W$_4$Nb (C2/m), (100) facet, 6.5 Å slab by r2SCAN meta-GGA -> calculated band gap 0.0 eV
Hf2Ir5Pt (Pbam), neutral H interstitial, 32-atom cell, from the pure elements by GGA-PBEsol -> defect formation energy 0.0 eV
FeB-type TiSi (Pnma), titanium-site silver (AgTi), on 1 of 16 sublattice sites by TM -> density of states within about 0.4 eV of the Fermi level 0.459 states/eV per atom
AlGa$_3$PSb$_3$ (P3m1), (11-20) facet, 10.5 Å slab by HSE06 hybrid DFT -> surface energy 0.4 J/m2
Sn$_2$Ba$_3$ (P4$_3$2$_1$2), (100) facet, 13.1 Å slab by PBEsol+D3(BJ) (remark: doubtful: it includes the strain energy of another functional's geometry) -> surface energy 0.8 J/m2
In5NP2Sb2 (R3m), (11-20) surface, 8.4 Å film by GGA-PBEsol -> surface energy 0.3 J/m2
Sn$_5$Cu$_4$Au$_2$Pd (P3m1), neutral tin on the copper site (SnCu) (site 1 of 4), 36-atom supercell, elemental reference states by GGA-PBEsol (remark: doubtful) -> defect formation energy 1.0 eV
NiBF5 (C2/c), Cl substituting for F (site 1 of 3), 1 in 20 by AM05+U (remark: not the ground state) -> net spin moment of the cell 8 μB, largest spin moment on one atom 1.859 μB
cubic GaP, gallium-site selenium (SeGa), on 1 of 16 sublattice sites by DD-r2SCANH (remark: doubtful) -> calculated widest gap near the Fermi level 0.823 eV; vs lab value: undoped GaP (cubic, F-43m): band gap 2.26 eV (300 K)
RuB, (11-20) film, about 7 Å thick, with Os for the outermost Ru by MS1 -> density of states within about 0.2 eV of the Fermi level 0.551 states/eV per atom
Sc3Co2In4 (P-6), neutral Sc-on-In antisite (10-fold site), 27-atom cell, from the pure elements by r2SCAN+rVV10 (remark: doubtful: it includes the strain energy of another functional's geometry) -> defect formation energy 0.1 eV
Nb$_4$Ta$_3$Zr (P4/mmm), zirconium-site sodium (NaZr), on 1 of 4 sublattice sites by r2SCAN meta-GGA -> lattice constant a 4.703 Å, lattice constant c 6.693 Å, mean distance from the doped site to its 8 nearest neighbours 2.879 Å, change in volume per atom -0.265 %
KAuTe2 (P4/mbm) by GGA-PBEsol -> volume 33 Å³/atom
PtSi, (101) surface slab, around 8 Å in thickness by optB86b-vdW -> density of states within about 0.2 eV of the Fermi level 0.472 states/eV per atom
PtCoFe (P-6m2) by SevenNet-l3i5 (machine-learned potential) -> volume 13 Å³/atom
Mg3Pt2PdGa3 (P-62m), (10-10) surface, 12.0 Å film by r2SCAN meta-GGA -> surface energy 1.3 J/m2
Cu$_8$Ag (R-3), (10-11) facet, 7.6 Å slab by PET-MAD-S 1.6 (machine-learned potential) -> surface energy 1.8 J/m2
Y$_3$Sb (P1), neutral yttrium vacancy defect (VY) (14-fold site), 32-atom supercell, Y-rich conditions by MACE-MPA-0 (machine-learned potential) -> defect formation energy 1.8 eV
Pb2HgF6 (Immm), (110) surface, 10.0 Å film by r2SCAN meta-GGA -> ionization energy 7.1 eV
Mo$_2$W$_3$TaN$_6$ (P3m1) by DFT-LDA (remark: doubtful: it includes the strain energy of another functional's geometry) -> energy of formation -0.5 eV/atom
CuAg$_4$ (P4/mmm) by r2SCAN+D3(BJ) -> volume 16 Å³/atom
HgMgTe$_2$ (Pmn2$_1$), (100) facet, 6.9 Å slab by GGA-PBEsol -> ionization energy 5.3 eV
Mg3Y3CuSi2 (P-62m), La substituting for Y, 1 in 9 by MACE-MPA-0 (machine-learned potential) -> substitution energy 0.2 eV
SrAs$_2$Se$_4$ (P1) by HSE06 hybrid DFT -> energy of formation -0.7 eV/atom
IrPTe (Pca2$_1$) by HISS -> calculated band gap 1.7 eV
Nb$_5$Ta$_6$ (C2/m), (100) facet, 17.6 Å slab by r2SCAN meta-GGA -> surface energy 2.7 J/m2
ScGaAlN3 (Cmc21), neutral Sc vacancy, 24-atom cell by r2SCAN meta-GGA -> mean outward shift of the defect site's first shell of neighbours 0.189 Å, largest shift of a host atom 0.548 Å
Cu$_2$MgGeSe$_4$ (I-42m), neutral copper on the magnesium site (CuMg), 32-atom supercell, elemental reference states by N12 -> defect formation energy 1.8 eV
Zn$_5$HgS$_3$Te$_3$ (P3m1), neutral interstitial tellurium (Te$_\text{i}$), 36-atom supercell, elemental reference states by GGA-PBEsol -> defect formation energy 1.6 eV
Au$_4$VHf (P4/mmm), (110) facet, 7.4 Å slab by GGA-PBEsol -> surface energy 1.3 J/m2
W$_2$VHfO$_{10}$ (Cm) by HSE06 hybrid DFT -> net moment 0.1 μB/atom
TiO$_2$-II (Pbcn), titanium-site silver (AgTi), 25% Ag-doped by r2SCAN meta-GGA -> net spin moment of the cell 0.950 μB, largest spin moment on one atom 0.328 μB